| crystal | system | theory | remark | activation barrier from the separately adsorbed reactants [eV] |
|---|---|---|---|---|
| surface step RhCl(PF3)2* + AlI2* → Rh(PF3)2* + AlClI2* on the Al/Rh-terminated (110) face of RhAl | - | r²SCAN+rVV10//rev-vdW-DF2 | the same calculation in rev-vdW-DF2 missed its lab check; a pose with a barely broken bond is lower; only an estimate, as no saddle converged; the top lies below the separated reactants or products | -0.38 |
| the reaction WOF4* + Zn* → WOF3* + ZnF* on W(110) | - | RPBE//rev-vdW-DF2 | only an estimate, as no saddle converged; the top lies below the separated reactants or products | -0.11 |
| step Si3H8* + F* → SiH3SiH2SiH2* + HF* on the Si-terminated (111) facet of the C54 phase of TiSi2 | - | RPBE//rev-vdW-DF2 | - | 1.52 |
| Langmuir–Hinshelwood step cyclo[C(CHCH2)CHCHCHCH](a) + O(a) → cyclo[C(CHCH)CHCHCHCH](a) + OH(a) over Ni(111) | - | rev-vdW-DF2 | this method missed its lab check | 1.21 |
| reaction of adsorbed MoI with adsorbed H to give adsorbed Mo and adsorbed HI on the Si-terminated (112) surface of tetragonal MoSi2 | - | optB88-vdW//rev-vdW-DF2 | the same calculation in rev-vdW-DF2 missed its lab check | 2.57 |
| the reaction Sc(C2H5)Cl2* + H* → ScCl2* + C2H6* on Al/Sc-terminated Al3Sc(111) | - | RPBE//rev-vdW-DF2 | - | 1.18 |
| CH3C(CH)(CH3)NH2 + O → CH3C(C)(CH3)NH2 + OH reaction with all species adsorbed on Mo(110) | - | optB88-vdW//rev-vdW-DF2 | the same calculation in rev-vdW-DF2 missed its lab check | 1.35 |
| surface step AlH3Cl* + CoCl* → AlH2Cl* + CoHCl* on the Al/Co-terminated (110) face of CoAl | - | r²SCAN+rVV10//rev-vdW-DF2 | the same calculation in rev-vdW-DF2 missed its lab check; the energy of spin polarization is rev-vdW-DF2's; the program warned about an electronic state; the slab's lower magnetic state isn't used | 1.48 |
| CH3CH(CH3)NC(CH3)NC(CH2)CH2 + O → CH3C(CH3)NC(CH3)NC(CH2)CH2 + OH reaction with all species adsorbed on Cu(111) | - | optB88-vdW//rev-vdW-DF2 | the same calculation in rev-vdW-DF2 missed its lab check | 0.98 |
| the reaction AlF* + H* → Al* + HF* on Ru(0001) | - | rev-vdW-DF2 | this method missed its lab check; only an estimate, as no saddle converged; the top lies below the separated reactants or products | 2.41 |
| the reaction hfac* + NH3* → Hhfac* + NH2* on Rh(211) | Hhfac: hexafluoroacetylacetone (enol), hfac: hexafluoroacetylacetonate | optB88-vdW//rev-vdW-DF2 | the same calculation in rev-vdW-DF2 missed its lab check; a lower minimum lies just before the saddle | 0.94 |
| elementary step H2O* + I* ⟶ HI* + OH* on Ni-terminated δ-phase Ni2Si(100) (axes b < a < c) | - | RPBE//rev-vdW-DF2 | - | 1.38 |
| the reaction Cu(P(CH3)3)(Cp)* + H* → Cu(P(CH3)3)* + CpH* on Al-terminated θ-CuAl2(001) | - | rev-vdW-DF2 | this method missed its lab check; only an estimate, as no saddle converged | 0.21 |
| surface step Mo(OH)* + H* → Mo* + H2O* over Si-terminated Mo3Si(110) | - | RPBE//rev-vdW-DF2 | the saddle is only one stage's, and another may be higher; DFT didn't follow the whole path | 1.63 |
| reaction Al(C2H5)* + H* → Al* + C2H6* on Al-terminated γ-TiAl(110) | - | rev-vdW-DF2 | this method missed its lab check | 2.12 |
| reaction Mo(N(CH3)2)(NH)* + H* → Mo(NH)* + HN(CH3)2* on Mo/N-terminated β-Mo2N(001) | - | RPBE//rev-vdW-DF2 | the saddle is only one stage's, and another may be higher; a much lower path may exist; DFT didn't follow the whole path | 1.77 |